r²SCAN predicts that SrZrGeO5 [C2/c] has an electron effective mass along [010] of 0.50 m_0, an electron m* at 3° relative to [101] of 0.56 m_0 and a me* along [10−1] of 0.67 m_0.
r2SCAN+rVV10 predicts that C4H10Cl4MoO2 [Cc] has a conduction-band effective mass along c of 24 m_0.